{"compound": "Hf-Tc-Ir compound Hf2TcIr", "space_group": "Fm-3m", "method": "PBEsol", "phonon-limited resistivity at 300 K along the best direction, with spin-orbit coupling [μΩ cm]": 8.49, "ratio of the highest to the lowest resistivity by direction, with spin-orbit coupling": 1, "phonon-limited resistivity at 77 K by Ziman's formula, with spin-orbit coupling [μΩ cm]": 1.18, "rise of the phonon-limited resistivity with temperature at 300 K, with spin-orbit coupling [% per K]": 0.368, "Drude lifetime of the electrons at 300 K, with spin-orbit coupling [fs]": 54.7, "plasma energy in PBEsol, with spin-orbit coupling [eV]": 3.25}
{"compound": "cubic O3Re", "method": "PBEsol", "phonon-limited resistivity at 300 K along the best direction, with spin-orbit coupling [μΩ cm]": 5.78, "ratio of the highest to the lowest resistivity by direction, with spin-orbit coupling": 1, "resistivity at 300 K of a square wire 8 nm wide, with spin-orbit coupling [μΩ cm]": 13.2}